Ni₄La₃P₄ (space group Immm) by r²SCAN+rVV10 → elongation of the equilibrium crystal habit 1.13, equilibrium crystal shape (ECS) flatness 1.031, area fraction of the dominant facet family in the Wulff shape 32 %, ⟨γ⟩_Wulff 1.37 J m⁻², formation energy of a 5 nm nanoparticle -1.001 eV per atom, sphericity of the equilibrium crystal shape 0.94
MnGa2 (space group P-1), (212) surface by r2SCAN → work function Φ 4.23 eV
Tl3V5O14 (space group P31m), (10-11) surface by r2SCAN (remark: may be polar) → γ_surf 0.45 J m⁻²
scandium digermanide (space group Cmcm), (1 1 1) facet by PBEsol → γ_surf 1.14 J m⁻²
Nb₃Te₄ (space group P6₃/m) by r²SCAN+rVV10 → magnetic moment per atom 0.00 μ_B/atom
BaLaGaO4 (space group P212121) by G0W0@r²SCAN → computed G0W0 band gap 6.49 eV
ordered AgIn₀.₅Al₀.₅Se₀.₅S₁.₅ (space group P1) by r2SCAN → ΔHf -0.72 eV per atom
HgCa₂Se₃ (space group Cc) by r²SCAN+rVV10 → crystallographic density Dx 4.36 g/cm3, energy above the lowest-energy combination of other phases 271 meV/atom, atomisation energy per atom 3.58 eV per atom
Nb₃B₂ (space group P4/mbm) by r2SCAN → ΔHf -0.72 eV per atom
Zr₂ScN₃ (space group C2/m) by r2SCAN → modulus of rigidity 172 GPa, E 418 GPa
Ag₂S₃ (space group Fdd2), (1 1 1) facet by r²SCAN+rVV10 → γ_surf 0.35 J m⁻²
NbNd₂KO₆ (space group P2₁/c) by r2SCAN (remark: 4f moments left out) → magnetic moment per atom 0.00 μ_B/atom
W15RhC16 (space group Fmm2), dilute Rh solute by r2SCAN → dopant heat of solution ΔH_sol 1.83 eV, dopant solution enthalpy ΔH_sol at the solid solubility limit 2.09 eV, impurity relaxation volume Ω_rel -0.9 Å3, dopant–vacancy binding energy 0.98 eV
NbZrC₂ (space group R3̄m), neutral C vacancy, at the C-rich extreme by r2SCAN → formation energy E_f 0.65 eV
SnSc₅ (space group Cmcm), (1 3 0) facet by r2SCAN → work function Φ 3.46 eV
tin(II) oxide carbodiimide (space group Pccn) by HSE06 → computed bandgap 1.71 eV